Computed values

Within LAK on r2SCAN geometries, an H atom (neighbours Zn at 1.64 Å (which has 3 O), Zn at 1.68 Å (3 O); nearest O at 2.86 and 2.88 Å) at an O vacancy holding two H (charge +2; as one H on metal and a hydroxyl; the missing O was bonded to 4 Zn; nearest metals Zn at 1.8 Å, Zn at 2.1 Å, Zn at 2.7 Å, Zn at 2.9 Å and Ga at 3.5 Å) in amorphous phase of In-Ga-Zn-O with 1:3:6 cation stoichiometry (remark: such values missed their lab check, which had only other elements; a learned potential made the glass) is found to have a quadrupole coupling C_Q of ²H of 0.067 MHz and a field-gradient asymmetry η of 0.42.